Calculated properties

formula  case  functional  shortest Fe–O separation, defect charge +3 [angstrom]  Fe displacement from the ideal lattice site, charge state +3 [angstrom]  shortest Fe–O separation, defect charge +2 [angstrom]  Fe displacement from the ideal lattice site, charge state +2 [angstrom]  shortest Fe–O separation, defect charge +1 [angstrom]  Fe displacement from the ideal lattice site, charge state +1 [angstrom]
cubic Sc2O3  Fe at the Sc position, site 8a, first coordination shell 6 × O, average site–O distance 2.12 Å  HSE06  1.88  0.00  1.89  0.00  1.88  0.00